Task: estimate the DFT (LDA) result for Hf3Sn (Pm-3m).
Answer: elastic constant C44 87.99 GPa, Poisson's ratio from the Hill-averaged bulk and shear moduli 0.327, polycrystalline longitudinal sound velocity 3.815 km/s, transverse acoustic velocity vT in polycrystalline form 1.934 km/s and θD from the mean sound velocity 236.6 K

Q: What does PET-MAD-S 1.6 (machine-learned potential) give for Ca4As2BrI (R-3m, #166)?
A: The elastic constant C44 is 20.37 GPa, the Poisson's ratio from the Hill-averaged bulk and shear moduli is 0.243, the polycrystalline longitudinal sound velocity is 4.111 km/s, the transverse acoustic velocity vT in polycrystalline form is 2.396 km/s and the θD from the mean sound velocity is 255.4 K.

Task: estimate the DFT-PBEsol result for FeIr4Zn2Sn (P4/mmm, #123).
Answer: elastic constant C44 127.2 GPa, Poisson's ratio from the Hill-averaged bulk and shear moduli 0.331, polycrystalline longitudinal sound velocity 4.798 km/s, transverse acoustic velocity vT in polycrystalline form 2.413 km/s and θD from the mean sound velocity 333.0 K

Q: What does PET-OMat-S (machine-learned potential) give for Hf3Mn4Al (R-3m)?
A: The elastic constant C44 is 70.29 GPa, the Poisson's ratio from the Hill-averaged bulk and shear moduli is 0.292, the polycrystalline longitudinal sound velocity is 4.654 km/s, the transverse acoustic velocity vT in polycrystalline form is 2.522 km/s and the θD from the mean sound velocity is 339.0 K.

Task: estimate the PET-OMat-S (machine-learned potential) result for LaIr2Ga2 (P4/nmm).
Answer: elastic constant C44 26.43 GPa, Poisson's ratio from the Hill-averaged bulk and shear moduli 0.389, polycrystalline longitudinal sound velocity 3.885 km/s, transverse acoustic velocity vT in polycrystalline form 1.659 km/s and θD from the mean sound velocity 208.0 K

Task: estimate the PET-OMAD-S (machine-learned potential) result for GaAl4BP6 (P3m1, #156) (at the lattice parameters of GaAl4BAs6).
Answer: elastic constant C44 39.82 GPa, Poisson's ratio from the Hill-averaged bulk and shear moduli 0.180, polycrystalline longitudinal sound velocity 6.568 km/s, transverse acoustic velocity vT in polycrystalline form 4.101 km/s and θD from the mean sound velocity 485.2 K

Task: estimate the MACE-MPA-0 (machine-learned potential) result for PdV7Ge4 (P-3m1).
Answer: elastic constant C44 47.05 GPa, Poisson's ratio from the Hill-averaged bulk and shear moduli 0.378, polycrystalline longitudinal sound velocity 5.393 km/s, transverse acoustic velocity vT in polycrystalline form 2.387 km/s and θD from the mean sound velocity 334.7 K

Task: estimate the MACE-MPA-0 (machine-learned potential) result for Zr2MnIr2RhAl2 (P-4m2, #115).
Answer: elastic constant C44 95.91 GPa, Poisson's ratio from the Hill-averaged bulk and shear moduli 0.373, polycrystalline longitudinal sound velocity 4.788 km/s, transverse acoustic velocity vT in polycrystalline form 2.156 km/s and θD from the mean sound velocity 288.5 K

Task: estimate the SevenNet-l3i5 (machine-learned potential) result for Mg2YSbO6 (R3, #146).
Answer: elastic constant C44 74.76 GPa, Poisson's ratio from the Hill-averaged bulk and shear moduli 0.277, polycrystalline longitudinal sound velocity 6.910 km/s, transverse acoustic velocity vT in polycrystalline form 3.838 km/s and θD from the mean sound velocity 554.4 K

Task: estimate the PET-OMat-S (machine-learned potential) result for Pb2Sn2MgSe5 (R3m).
Answer: elastic constant C44 35.36 GPa, Poisson's ratio from the Hill-averaged bulk and shear moduli 0.290, polycrystalline longitudinal sound velocity 3.456 km/s, transverse acoustic velocity vT in polycrystalline form 1.879 km/s and θD from the mean sound velocity 207.2 K

Task: estimate the CHGNet 0.3.0 (machine-learned potential) result for LiBiSi2O6 (R3, #146).
Answer: elastic constant C44 92.14 GPa, Poisson's ratio from the Hill-averaged bulk and shear moduli 0.256, polycrystalline longitudinal sound velocity 6.960 km/s, transverse acoustic velocity vT in polycrystalline form 3.984 km/s and θD from the mean sound velocity 624.0 K

Task: estimate the MACE-MPA-0 (machine-learned potential) result for Ca3Fe2O5I2 (I4/mmm).
Answer: elastic constant C44 11.50 GPa, Poisson's ratio from the Hill-averaged bulk and shear moduli 0.294, polycrystalline longitudinal sound velocity 4.506 km/s, transverse acoustic velocity vT in polycrystalline form 2.433 km/s and θD from the mean sound velocity 298.0 K